Simulation summary

When HfO₂ + 6.25 at.% Nd (cation basis), orthorhombic Pbca, antipolar, with 1.56% of O sites empty to balance the dopant charge (ε_xx = ε_yy = -2% referred to the polar phase's (001) plane, this phase's own lowest-energy orientation, one SQS realization, Hf₃₀Nd₂O₆₃) is calculated with r2SCAN+rVV10, the mean Bader charge of Nd is 2.20 e, the mean Bader charge of Hf is 2.72 e and the mean Bader charge of O is -1.37 e.